Simulation summary

the gas-phase ligand exchange WOF4 + Al(N(CH3)2)3 → WO(N(CH3)2)F3 + Al(N(CH3)2)2F
functional: ωB97X-D3(BJ)
W-N distance (new bond in the first product): 1.90 Å
W-N Mayer bond order (new bond in the first product): 1.28
Hirshfeld charge on the W in the first product: 0.88 e
Al-F distance (new bond in the second product): 1.66 Å
Al-F Mayer bond order (new bond in the second product): 1.05
Hirshfeld charge on the Al in the second product: 0.64 e

metathesis reaction W(CH3)6(g) + SiH3N(CH3)2(g) → W(N(CH3)2)(CH3)5(g) + SiH3CH3(g)
functional: ωB97X-V
W-N distance (new bond in the first product): 1.93 Å
W-N Mayer bond order (new bond in the first product): 1.26
Hirshfeld charge on the W in the first product: 0.62 e

first transition state in the aqueous cleavage of the W-N bond of WO2(OH)-NHWO2OH (a cluster model of the oxidised surface of a nitride of W) by H2O2 (keeping its O-O bond), 3 further explicit waters, etchant at 1 mol/L, a path on which the metal first binds the new group; at this point: W-O forms
functional: B3LYP-D4/C-PCM
W-N distance (bond to the leaving group): 2.225 Å
magnitude of the imaginary frequency: 73 cm-1
W-O distance (forming bond): 3.024 Å
angle between the forming bond and the bond to the leaving group: 95 degrees